Computed values

NiPd2RuSi4 in Pm by DFT (LDA) -> D(E) averaged from about 0.2 eV below to about 0.2 eV above EF 0.264 states/eV per atom